Simulation summary

(311) VNiBe₂ surface (space group Fm3̄m) by GGA-PBEsol → workfunction 4.42 eV
(415̄0) ZrNb₆ surface (space group R3̄) by r²SCAN → workfunction 4.48 eV
TaFe2Ru9Ga2Al4 (space group P-1), (001) surface by r²SCAN → workfunction 4.64 eV
(100) Zr₃Os₂AuSb₃ surface (space group Imm2) by GGA-PBEsol → workfunction 4.12 eV